crystal, system, theory, remark, "ε_∞,⊥", ε_∞ parallel to c
Co-doped wurtzite ZnO with Co on 8.33% of cation sites, "zero external stress, random alloy modelled by one Zn44Co4O48 SQS", HSE06, the same calculation in r2SCAN+rVV10 missed its lab check, 3.75, 3.80